Simulation summary

* surface-hydroxylated m-HfO$_2$($\bar{1}$11) (2.3 OH_t and 2.3 OH_br per nm²), N atom (bonded to 2 C and Al) of intact adsorbed Al(NMe2)3, coverage 0.76 × 10¹⁴ cm⁻²: r2SCAN ΔSCF on r2SCAN+rVV10 geometries (remark: not checked against measurements) E$_b$(N 1s) − E$_b$(1s of N bonded to 2 C and Al in gaseous Al(NMe2)3) -1.28 eV, initial-state part of the N 1s shift (relative to N bonded to 2 C and Al in gaseous Al(NMe2)3) -0.50 eV, final-state (screening) part of the N 1s shift (relative to N bonded to 2 C and Al in gaseous Al(NMe2)3) -0.78 eV
* Mo at the Σ3 (111)[1$\bar{1}$0] STGB in bcc W, 1.44 solute atoms/nm²: GGA-PBEsol (remark: the same calculation in r2SCAN missed its lab check) most negative segregation energy among the sites, from the most stable site in bulk W (negative = attractive) -0.11 eV